First-principles data

Compound & Space group & System & Functional & Remark & Result & measured \\
\hline
MgHgO2 & R-3m & temperature: 300, bands: hse06, doping: 19 & Boltzmann transport at a constant relaxation time (r2SCAN's bands fitted to HSE06's, with spin-orbit coupling) & - & Seebeck coefficient with 10¹⁹ electrons per cm³ at 300 K from the bands alone -374 μV/K; conductivity mass with 10¹⁹ electrons per cm³ at 300 K 0.45 mₑ; complexity factor with 10¹⁹ electrons per cm³ at 300 K 8.3; peak power factor with electrons at 300 K for 10 fs 21.2 μW/(cm K²); peak power factor with electrons at 300 K for 10 fs along the best axis 29.0 μW/(cm K²); ratio of the best axis's peak power factor with electrons at 300 K to the worst axis's at that doping 5.2 & - \\
CdZrF6 & R-3 & - & r2SCAN+rVV10 & - & calculated least direct gap 6.83 eV & - \\
tetragonal yttrium iridium carbide (YIrC2) & P4/nmm & - & DFT (r2SCAN) & - & volume 13 Å³ per atom & - \\
tetragonal PtNdSiF & P4/nmm & - & DFT (r2SCAN) & 4f moments left out & net magnetic moment 0.0 μB per atom & - \\
trigonal HgBa2TeF4 & P3m1 & - & HSE06 with spin-orbit coupling & - & share of the conduction edge's spins on one axis in HSE06 50 %; spin splitting at the conduction edge in HSE06 24 meV; band gap with spin-orbit coupling in HSE06 1.26 eV; spin splitting at the valence edge in HSE06 0.000 meV; Rashba coefficient of the conduction edge in HSE06 0.99 eV Å; Rashba coefficient of the valence edge in HSE06 0.00 eV Å & - \\
AgCl & P63/mmc & - & r2SCAN+rVV10 & - & calculated band gap 1.4 eV & AgCl (rock-salt, Fm-3m): band gap = 3.2 eV (300 K, indirect) \\
orthorhombic Li-Zn-Ga compound LiZnGa & Imm2 & - & DFT (PBEsol) & - & formation energy -0.2 eV per atom & - \\
Na2SbH & Cmcm & - & DFT (r2SCAN) & - & calculated Kane energy of the transition across the least direct gap 2.72 eV; calculated height of the onset of absorption above the band gap 0.35 eV & - \\
cubic barium lead hafnium oxide (BaPbHf2O6) & Fm-3m & - & hybrid DFT (HSE06) & - & volume 14 Å³ per atom & - \\
monoclinic strontium cadmium zinc phosphide (SrCdZnP2) & P21/m & - & DFT (r2SCAN) & - & mean electron effective mass 0.28 electron masses & - \\
monoclinic scandium gallium chloride (ScGaCl4) & P2/c & - & r2SCAN+D4 & - & net magnetic moment 0.0 μB per atom & - \\
tetragonal La-Y-Pd compound La2YPd2 & P4/mbm & - & DFT (r2SCAN) & - & net magnetic moment 0.0 μB per atom & - \\